First-principles data

orthorhombic Cu2MgSiSe2S2 (Pmn21, No. 31) was studied in DFT-HSE06, where its calculated E_g (direct) equals 2.43 eV, its theoretical density equals 4.06 g/cc and its E_hull (compound itself excluded from the hull) equals 12 meV/atom.
orthorhombic Tl2Cu2ZrTe4 (C222, No. 21) was studied in AMSET without the carriers' screening of phonons (r2SCAN's bands fitted to HSE06's, with spin-orbit coupling), where its electron mobility at 600 K (AMSET) equals 13 cm2/V·s, its n-type PF_max at 600 K calculated with AMSET equals 6.2 μW/(cm K²), its thermoelectric power from AMSET for 10¹⁹ electrons/cm³ at 600 K equals -351 μV K⁻¹, its ZT at optimal n-type doping (T = 600 K, assumed κ_L) equals 0.28, its AMSET electron mobility along the second-best axis at 600 K equals 12 cm2/V·s and its electron POP scattering rate at 600 K (undoped crystal) equals 264.0 per ps.
orthorhombic Al2VO5 (Pnnm, No. 58) was studied in DFT-r2SCAN, where its magnetic moment equals 0.00 μ_B/atom.
rhombohedral Li4Ta3NbO12 (R3, No. 146) was studied in DFT-r2SCAN, where its theoretical density equals 6.75 g/cc, its E_hull (compound itself excluded from the hull) equals 1 meV/atom and its energy of cohesion equals 6.44 eV/atom.
Within DFT-r2SCAN, the (011) surface of Ta6Nb5Rh (Immm) is found to have a WF of 3.83 eV.
Within DFT-HSE06, orthorhombic BaLaInO4 (Pca21, No. 29) is found to have a calculated energy gap of 4.20 eV.
orthorhombic RbSm2CuS4 (Cmcm, No. 63) was studied in DFT-HSE06 (remark: 4f moments left out), where its magnetic moment equals 0.00 μ_B/atom.
orthorhombic Mg2Co5B4 (Pbam, No. 55) was studied in PBEsol, Reuss's bound at 300 K, where its PBEsol Reuss bulk modulus K_R at 300 K equals 210.1 GPa.